Calculated properties

adsorbate-free Cu(111), surface Cu atom (bonded to 9 Cu, and to C of the adsorbate; 0.2 Å above the adsorbate-free surface's top heavy atom; one of 2 alike) beside intact adsorbed hexafluorobutadiene, surface coverage 1.14 nm⁻² by r²SCAN+rVV10 → lower end of the Cu–Cu bond-length range 2.52 angstrom, longest Cu–Cu bond 2.61 angstrom, length of the Cu-C bond to the adsorbed species 2.03 angstrom